First-principles data

When Na10AsPO8Te2 (space group P-4m2) is calculated with GGA-PBEsol (remark: doubtful), the orientationally averaged effective hole mass (harmonic average) is 1.763 m_0. We ran rVV10 on a 2D sheet of MoWSnS6 (space group Cm) (1L) (remark: doubtful: the gap is so narrow that the bands may be inverted) and found that its orientationally averaged effective hole mass (harmonic average) is 0.536 m_0. We ran HSEsol on a 2D sheet of InSiS3 and found that its orientationally averaged effective hole mass (harmonic average) is 2.586 m_0. We ran GGA-PBEsol on Zn4CdO5 (space group I-4) (remark: doubtful: the gap is so narrow that the bands may be inverted) and found that its orientationally averaged effective hole mass (harmonic average) is 0.197 m_0. When Sr4PSbCl2 (space group P2/m) is calculated with GGA-PBEsol, the orientationally averaged effective hole mass (harmonic average) is 0.459 m_0, the isotropic shear modulus μ (Hill approximation) is 16.74 GPa, the VRH-averaged elastic modulus E is 42.11 GPa, the highest Gamma-point phonon wavenumber of the calculated cell is 225.3 cm⁻¹, the VRH Poisson's ratio is 0.258 and the polycrystalline P-wave velocity is 3.672 km/s. We ran LDA on MnSeO4 (space group Cmcm) and found that its orientationally averaged effective hole mass (harmonic average) is 1.017 m_0 and its largest atomic spin magnetic moment is 4.758 μ_B. As measured, it has an ordered moment of 4.76 μB (α, NiSO4 type, for Mn, 5 K, neutron diffraction). We ran GGA-PBEsol on Sn2RbKO3 (space group R-3m) and found that its orientationally averaged effective hole mass (harmonic average) is 0.183 m_0. We ran r2SCAN+D3(BJ) on Cs2PtIClBr2 (space group Pm) (remark: doubtful) and found that its orientationally averaged effective hole mass (harmonic average) is 2.842 m_0.